DFT results

Compound; Space group; Method; Result
Cs₂In₂(Te₄O₁₀)(TeO₃)₂; P1̄; DFT (r2SCAN); "density 5.26 g/cm3; E_hull (compound itself excluded from the hull) -13 meV atom⁻¹; cohesive energy 3.90 eV/atom"
Sc₄As₃S; Pm3̄m; DFT (r2SCAN); formation energy -1.7 eV/atom